MoOI$_2$ on the (110) surface of molybdenum by detailed balance with unit sticking on r2SCAN+rVV10//rev-vdW-DF2 (remark: the same calculation in rev-vdW-DF2 missed its lab check on binding energies; some starts fell apart, so it may be short-lived) → log10 k$_{des}$(200 °C) in s⁻¹ -49.6, log10 k$_{des}$(300 °C) in s⁻¹ -37.6, log10 k$_{des}$(400 °C) in s⁻¹ -29.3